Calculated properties

cubic UNi2 (space group Fd-3m) by r2SCAN meta-GGA → largest atomic moment 1.69 μB, magnetisation 0.00 T, size of the spin polarisation at Fermi level 0.0 %, lead of parallel spins over the best other order -31 meV per magnetic atom; vs measured: UNi2 (P63/mmc): saturation moment per atom 0.04 μB
TiOsAs (space group P4/nmm) by r²SCAN+rVV10 → density 11.11 g/cm³, energy above competing phases 244 meV/atom, cohesive energy 6.00 eV/atom, states at Fermi level 0.61 per eV per atom